DFT results

- F on O's site in amorphous In2O3, at an O site originally bonded to In at 2.09 Å, In at 2.10 Å, In at 2.17 Å, Fermi level at the conduction band minimum, against ½F2 and ½O2: HSE06 (remark: a learned potential made the glass; not checked against measurements; one site in one model) defect formation energy E^f[X^q] for q = +1 -1.70 eV, defect formation energy E^f[X^q] for q = -1 0.79 eV
- N_O in amorphous In-Ga-Zn-O (In:Ga:Zn = 3:2:1), E_F at CBM, vs. ½N2 and ½O2, original O-site coordination: 1 Ga (1.84 Å) + 2 In (2.08, 2.11 Å): HSE06 (remark: a learned potential made the glass; not checked against measurements, and a related check on crystals missed; a single hole may be bound too weakly; one site in one model) defect formation energy E^f[X^q] for q = 0 4.61 eV